Simulation summary

[DFT-LDA] Ca2Y2AgAuTe6 (No. 38): conduction-band effective mass = 0.49 m_e